When a neutral vacant arsenic site in monoclinic AsSb3Te3 [C2/m] (42-atom cell) is calculated with TM, the density of states N(E) averaged over approximately EF ± 0.4 eV is 0.255 states/eV per atom.